{"compound": "C14 ScMn2", "method": "HSEsol", "net spin moment [μB per atom]": 0.00}